Computed values

* SnZr3O8 (P-43m): DFT-r2SCAN mean atomic volume 11.2 Å³ per atom
* Ga3BN3As (P3m1): MACE-MPA-0 (machine-learned potential) (remark: without LO-TO splitting) highest phonon wavenumber at q = 0 (without LO–TO splitting) 762 cm^-1
* Mo2O3 (R-3c), +0.5% uniaxial strain along [11-20]: HSE12s mean atomic volume 10.1 Å³ per atom
* Zn2Ni2Ge (P-3m1): PET-OMat-S (machine-learned potential) C44 50.25 GPa, ν_VRH 0.308, longitudinal acoustic velocity (polycrystalline average) 5.025 km/s, polycrystalline shear wave velocity 2.647 km/s, Debye temperature from elastic constants 366.1 K
* GaB3As4 (R3m), at 10 GPa: DFT-r2SCAN (remark: without LO-TO splitting) highest phonon wavenumber at q = 0 (without LO–TO splitting) 733 cm^-1
* Ga3Ir2Ti3 (P-62m): DFT-HSE06 density of states within about 0.2 eV of the Fermi energy 0.181 states/eV per atom, polycrystalline shear modulus in the Voigt-Reuss-Hill approximation 81.62 GPa, VRH-averaged elastic modulus E 210.7 GPa, C11 262.0 GPa, C12 150.5 GPa, C13 91.85 GPa
* InSe (Pnnm), in the unit cell of InS: DFT-HSE06 theoretical VBM–CBM gap 1.39 eV; vs expt.: unstrained InSe (hexagonal): band gap 1.32 eV (30 K)
* SnZnCuTi (Pmmm): vdW-DF-C09 mean atomic volume 15.7 Å³ per atom